* rhombohedral LiNbO₃ in R3c, starting from the monoclinic Cc structure: SevenNet-l3i5+D3(BJ) (machine-learned potential) energy relative to the R-3 structure -26.97 meV/atom
* NbVReWS8 in Pmm2: PBE+D3(BJ) formation energy -0.9 eV per atom
* BaSrCaMgSi₂O₈ in P3m1, -1.5% [0001] uniaxial strain: PBE energy relative to the unstrained cell 2.253 meV/atom, uniaxial stress, positive in tension -3.507 GPa
* InBiC₃N₆ in R3c: MACE-MPA-0 (machine-learned potential) bulk modulus 66 GPa